First-principles data

With r2SCAN, we obtain for Zr4CN3 (space group Cmmm) a volume of 12.3 Å³/atom. With PBEsol, we obtain for Heusler TiCo2Al (space group No. 225) (uniaxially strained by +1% along [001]) a volume of 12.0 Å³/atom. With PBEsol, we obtain for In7GaAs4Bi4 (space group No. 6) a volume of 32.1 Å³/atom. Calculations on Zr2Pb (space group I4/mcm) with r2SCAN yield a volume of 23.8 Å³/atom.